First-principles data

DFT (r2SCAN) run on La at the Cu(111)/β-Si3N4(0001) coincidence interface, solute coverage 1 atom per 0.50 nm², 9:1 coincidence cell, 0° rotation, Si3N4 strained -0.3% and -0.3% (remark: this method missed its lab check; an idealized interface, with no sites tried inside the Si3N4; the conductor would break within itself first; the fracture surfaces are metastable) finished: Δ(2γ_int) per solute atom in the Rice-Wang model, solute on the Cu fracture surface (negative = embrittling) = -1.20 eV, change in ideal work of separation per area, solute remaining on the Cu surface = -0.39 J/m2
PBEsol on HSE06 geometries run on hexagonal GaN, substitutional iridium on the gallium site (Ir_{Ga}), charge +1, spin 1/2, about Cs symmetry, nucleus: N with 3 Ga at 1.94 to 1.99 Å and 1 Ir at 1.99 Å, 1.99 Å from the atom with the most spin, mean of 2 alike finished: isotropic hyperfine parameter A_iso of ¹⁴N = 13.3 MHz, ¹⁴N dipolar HFCC A_dip (A∥ = A_iso + 2A_dip) = 6.03 MHz, ¹⁴N quadrupole coupling constant e²qQ/h = 1.00 MHz, atomic spin population (Voronoi partitioning) = 0.122 electrons
DFT (r2SCAN) run on Si2N2O (space group Cmc21, orthorhombic), sinoite-type structure with c < b < a, uniaxial tensile loading along [100], all other stress components relaxed to zero finished: elastic modulus E in the small-strain limit = 295 GPa
HSE06 ΔSCF on r2SCAN+rVV10 geometries run on bare β-Ga2O3(010), Zn atom (in C2H5Zn; bonded to C, and to 2 O and Ga of the surface) of reacted ZnEt2 (split into C2H5Zn (on Ga and O) and C2H5 (on Ga)), coverage 0.73 per nm² (remark: its lab check passed, but had no case like this; the surface is metastable, as it has a lower form; its calibration, in a metal, may not carry over; other products may be lower) finished: BE(Zn 2p3/2) relative to E_vac of the surface prior to adsorption (single-line experimental calibration) = 1028.72 eV
HSE06 on r2SCAN geometries run on a-InGaZnO4, O atom (bonded to 1 In, 1 Ga and 1 Zn; 2.62 Å from the defect) at an O vacancy holding one H (charge -1; as H on metal; the missing O was bonded to 1 In, 2 Ga and 1 Zn; nearest metals Ga at 1.5 Å, Zn at 1.7 Å, In at 2.4 Å, Ga at 2.5 Å and Ga at 2.9 Å) (remark: such values missed their lab check; a learned potential made the glass; it may ionize in a larger cell; metals trap two of the electrons, and in HSE06 such forms are almost never as stable as charge +1) finished: C_Q (e²qQ/h) of ¹⁷O = 5.61 MHz
hybrid DFT (HSE06) run on V_N–2H complex near the interface of SiO2 on the polar GaN faces, 1.3 Å deep in GaN, interface 1, Ga-face (0001) GaN/SiO2 (remark: one site in one model; the passivant doesn't stay bonded at the defect; the defect moves or rebonds away from this site; its depth differs with its charge) finished: net spin polarization N↑ − N↓ in charge state +3 = 0.00 Bohr magnetons
ωB97M-V//r2SCAN+rVV10 run on 5-fold site on the GaF3(01-12) surface, reaction Ga* + F* + H2O(g) → Ga(OH)* + HF(g) at a top Ga atom (originally bonded to 5 F), periodic surface cell, 2.01 nm² in area (remark: not checked against measurements) finished: reaction energy of the ligand's uptake = -0.32 eV
DFT (r2SCAN) run on W2N (space group I41/amd), Co on N's site (remark: not checked against measurements; the host's order may not be its lowest; the ideal crystal is unstable in this method) finished: Co impurity formation energy, referenced to bulk Co and N2 = 4.30 eV
r2SCAN+rVV10 on rescaled rev-vdW-DF2 geometries run on Pt substituted for one N atom 4.8 Å below the N-terminated ε-TaN(10-11) surface (remark: the same calculation in rev-vdW-DF2 missed its lab check on pure metals) finished: defect formation energy of substitutional Pt at N site, referenced to elemental solid Pt and gaseous NH3 minus 3/2 H2 = 7.14 eV
r2SCAN molecular dynamics run on initially clean NiAl(110) with 4.3 Cl atoms added per nm², recoil ejection of Al from the surface, kick along the outward normal to the Al atom, which has 6 Al-Ni, 4 Al-Al and 1 Al-Cl bonds to the surface and lies 1.92 Å below the highest atom, 0.92 nm² cell at 0 K, one trajectory after a recoil of 9.264 eV finished: change in potential energy ΔU at t = 6.7 fs = 0.69 eV, change in potential energy ΔU at t = 13.94 fs = 2.41 eV, change in potential energy ΔU at t = 22.16 fs = 2.70 eV, change in potential energy ΔU at t = 30.9 fs = 3.07 eV, change in potential energy ΔU at t = 40.14 fs = 3.88 eV, change in potential energy ΔU at t = 51.67 fs = 4.77 eV
r2SCAN+rVV10 on rescaled rev-vdW-DF2 geometries run on inward oxygen diffusion at ZrSi2(021) (Si-terminated), c < a < b setting, O overlayer of 4.9 nm⁻² (3/cell), least-bound adatom moving from its lowest-energy surface site to its lowest-energy site at depth ≤ 2.58 Å, the rest remaining on the surface (remark: not checked against measurements) finished: Ea (overall, without ZPE) = 1.88 eV
hybrid DFT (HSE06) run on Si2N2O on Si(001), N atom (bonded to 4 Si at 1.79 to 1.93 Å; 4.4 Å from the defect's centre; 0.6 Å into the amorphous Si2N2O from the interface) at an N vacancy (charge +1; 3.2 Å into the amorphous Si2N2O from the interface) in a stack (remark: one small model of the interface) finished: N IAO charge (ground state) = -1.05 e
r2SCAN molecular dynamics run on Cl-modified α-Al2O3(0001) (O → 2 Cl, 2.9 nm⁻², from the bare surface), recoil ejection of Cl from the surface, T = 0 K, cell area A = 1.37 nm², outward recoil ⊥ surface, Cl bound to 2 substrate Al atoms, height −0.24 Å relative to the topmost atom (remark: not checked against measurements; the fragment may still share charge with the slab where its flight was stopped; from the kinematics of one elastic head-on hit from behind, so not a sputtering threshold) finished: minimum He projectile energy E_min for the threshold recoil = 21.1 eV, minimum Ne projectile energy E_min for the threshold recoil = 8.32 eV, minimum Ar projectile energy E_min for the threshold recoil = 7.72 eV, minimum Kr projectile energy E_min for the threshold recoil = 9.20 eV, minimum Xe projectile energy E_min for the threshold recoil = 11.5 eV, minimum incident electron energy to transfer the threshold recoil energy = 112 keV
RPBE//rev-vdW-DF2 run on the reaction Ni(dmap)2* → Ni(dmap)* + dmap* on Ni/Si-terminated NiSi(111) precovered with 5.2 Cl per nm², 1.54 nm² cell, dmap: 1-dimethylamino-2-propoxide (remark: the layer rearranges into a higher form than its reference, and a lower one may exist; the search may have missed a lower arrangement of the layer; a lower path may have been missed; the reactant is unbound in this method, so this means little; the top lies below the separated reactants or products) finished: forward barrier Ea,fwd, referenced to the adsorbed reactant = -0.07 eV
r2SCAN+rVV10 run on Pca2_1 Hf0.5Zr0.5O2 (001) slab in vacuum (8 cation layers), c is the polar axis, cation planes alternate between Hf and Zr, equilibrium in-plane lattice, areas of the original cut, nothing adsorbed, face names follow the as-cut polarization (remark: not checked against measurements; the film left that phase as it relaxed, and what it became depends on the search) finished: ⟨dM–O⟩ for μ_3-O at the negative polar surface = 2.07 angstrom, average Bader charge of 3-fold cation-coordinated oxygen at the negatively polarized surface = -1.30 e
hybrid DFT (HSE06) run on zircon-type ZrSiO4, substitutional germanium on the zirconium site (Ge_{Zr}) (remark: the carriers may be the host's own; a charge may not be stable; the host's gap may be too narrow) finished: transition level (0/+2) above Ev = 0.69 eV, transition level (0/+2) below Ec = 5.77 eV
DD-RSH-CAM run on galena (PbS) (space group Fm-3m, cubic), chromium at an interstitial site (Cr_{i}) (remark: a lower state may be missing; spin-orbit coupling matters here, and is left out; less sure for a partly filled d or f shell; this method missed its lab check) finished: double donor level (+1/+2) above Ev = 0.44 eV, double donor level (+1/+2) below Ec = 0.15 eV
PBE0-D3(BJ) on r2SCAN+rVV10 geometries run on Y2O3 (amorphous), reaction Y-O + NH3 → Y-NH2 + H-O of one molecule with one Y-O bond, for one 2.44 Å Y–O linkage taken as typical, its attacked Y having 6 bonds to O and its outgoing O bridging 4 Y at 100°, 106° and 142° to the linkage (remark: barely checked against measurements; a learned potential made the glass; other bonds change too; probably about 0.2 eV too low, to judge by coupled cluster on molecules; the search is unsure in glasses with a metal; includes the molecule's move from another atom, where it may react more easily; the attacked bond doesn't fully break) finished: activation barrier ΔE‡ referenced to the molecule's most stable precursor state at the bond = 1.24 eV
rev-vdW-DF2 run on CH2OH/Rh(111) with 1.9 EtCp nm⁻² preadsorbed, slab area 1.57 × 10⁻¹⁴ cm² per cell (remark: this method missed its lab check on clean surfaces; the clean surface's cell may differ in width) finished: change in adsorbate binding energy from the clean surface (positive = weakened, negative = strengthened) = 0.12 eV
HISS run on Si vacancy near the interface of a SiO2 layer on 4H-SiC(1-100), 3.8 Å into the 4H-SiC from interface 2, at a site bonded to 4 C, Fermi level at the VBM of 4H-SiC, against Si (remark: one site in one model; the defect moves or rebonds away from this site; not checked against measurements) finished: defect formation energy in charge state +2 = 4.06 eV, defect formation energy in charge state +1 = 5.44 eV, defect formation energy in charge state 0 = 7.63 eV
rev-vdW-DF2 run on 2-atom W cluster on hydroxylated monoclinic HfO2(-111), with 2.3 terminal OH and 2.3 bridging OH per nm², lowest-energy structure found, unreacted with the surface (remark: the same calculation in r2SCAN+rVV10 missed its lab check; rests on an intact structure that is metastable against reacting with the surface) finished: energy gain per atom on clustering of isolated adatoms (positive if clustering is favorable) = 1.48 eV, energy cost of splitting off one atom as an isolated adatom = 2.96 eV, formation energy per metal atom (reference: bulk metal) = 4.57 eV, Eb/n relative to isolated gas-phase atoms (positive = bound) = 4.17 eV
HSE06 on r2SCAN geometries run on a-Ga-Zn-O (cation ratio Ga:Zn = 2:1), Zn atom (bonded to 4 O at 1.93 to 2.05 Å), melt-quench model no. 4, without defects (remark: such values missed their lab check; a learned potential made the glass) finished: ⁶⁷Zn C_Q = 17.6 MHz
transition-state theory with Eckart tunneling on PBE0-D3(BJ)//ωB97X-D3(BJ) run on protonolysis reaction BBr3(g) + H2O2(g) → BBr2OOH(g) + HBr(g) (remark: the same calculation in ωB97M-V missed its lab check on rates) finished: log₁₀ of the rate coefficient in cm³ molecule⁻¹ s⁻¹ at 100 °C in the high-pressure limit = -18.1, log₁₀ of the rate coefficient in cm³ molecule⁻¹ s⁻¹ at 200 °C in the high-pressure limit = -17.2, log₁₀ of the rate coefficient in cm³ molecule⁻¹ s⁻¹ at 300 °C in the high-pressure limit = -16.6, log₁₀ of the rate coefficient in cm³ molecule⁻¹ s⁻¹ at 400 °C in the high-pressure limit = -16.2
ωB97M-V//ωB97X-D3(BJ) run on gaseous CoHCl2I (remark: spin-contaminated; a species has a lower, rearranged form) finished: spin multiplicity of the ground state = 2